Computed values

Q: What does DFT (r2SCAN) give for BaTe<sub>2</sub>O<sub>6</sub> (Cmcm)?
A: The electron effective mass is 1.10 mₑ.

Q: What does r²SCAN+rVV10 give for Cs<sub>2</sub>AuI<sub>4</sub> (P4/mmm)?
A: The electron effective mass is 1.10 mₑ.

Q: What does r²SCAN+rVV10 give for Rb<sub>2</sub>TiBr<sub>2</sub>Cl<sub>4</sub> (I4/mmm)?
A: The electron effective mass is 2.90 mₑ.

Task: estimate the DFT (r2SCAN) result for Ra<sub>2</sub>HIO<sub>6</sub> (Cm).
Answer: electron effective mass 0.57 mₑ

Task: estimate the DFT (r2SCAN) result for BiCuSF<sub>2</sub> (Cmcm).
Answer: electron effective mass 0.45 mₑ

Task: estimate the r²SCAN+rVV10 result for C<sub>8</sub>H<sub>16</sub>Cl<sub>2</sub>S<sub>2</sub>Se (C2/c).
Answer: electron effective mass 1.80 mₑ

Q: What does r²SCAN+rVV10 give for Na2Tl2Se3 (C2/m)?
A: The electron effective mass is 0.45 mₑ.

Task: estimate the DFT (r2SCAN) result for Ca3Ta2O8 (Cmce).
Answer: electron effective mass 0.54 mₑ

Q: What does r²SCAN+rVV10 give for NaSnP (P63mc)?
A: The electron effective mass is 0.31 mₑ.

Task: estimate the DFT (r2SCAN) result for zinc ultraphosphate (P2<sub>1</sub>/c).
Answer: electron effective mass 0.53 mₑ

Q: What does r²SCAN+rVV10 give for C<sub>10</sub>H<sub>18</sub>Cu<sub>2</sub>N<sub>4</sub>O<sub>10</sub> (P-1)?
A: The electron effective mass is 21.00 mₑ.

Q: What does r²SCAN+U give for YBi2FeO6 (R3)?
A: The electron effective mass is 29.00 mₑ.

Q: What does r²SCAN+U give for CuNi<sub>2</sub>TeO<sub>6</sub> (P1)?
A: The electron effective mass is 4.80 mₑ.

Q: What does r²SCAN+rVV10 give for BaSnI<sub>4</sub> (C2/m)?
A: The electron effective mass is 0.48 mₑ.

Q: What does r²SCAN+rVV10 give for KCePo<sub>2</sub> (R-3m)?
A: The electron effective mass is 19.00 mₑ.

Task: estimate the r²SCAN+rVV10 result for K<sub>3</sub>FeAs<sub>2</sub> (Ibam).
Answer: electron effective mass 2.50 mₑ

Task: estimate the r²SCAN+rVV10 result for vanadium(V) oxyfluoride (P2<sub>1</sub>2<sub>1</sub>2<sub>1</sub>).
Answer: electron effective mass 21.00 mₑ

Task: estimate the r²SCAN+U result for CoGa(BO<sub>3</sub>)<sub>2</sub> (R-3).
Answer: electron effective mass 6.50 mₑ

Task: estimate the r²SCAN+U result for Mn<sub>4</sub>(PO<sub>4</sub>)<sub>3</sub> (P-1).
Answer: electron effective mass 14.00 mₑ

Task: estimate the r²SCAN+rVV10 result for Li<sub>2</sub>SnGeBr<sub>6</sub> (R3).
Answer: electron effective mass 1.10 mₑ

Task: estimate the DFT (r2SCAN) result for Mg2CdZnS4 (I-42m).
Answer: electron effective mass 0.25 mₑ

Q: What does r²SCAN+rVV10 give for C<sub>12</sub>H<sub>15</sub>CuN<sub>3</sub>O<sub>5</sub> (P-1)?
A: The electron effective mass is 43.00 mₑ.

Task: estimate the r²SCAN+rVV10 result for LiInZrBr6 (P-31c).
Answer: electron effective mass 1.30 mₑ

Q: What does r²SCAN+rVV10 give for Cs2AuVS4 (Fddd)?
A: The electron effective mass is 3.90 mₑ.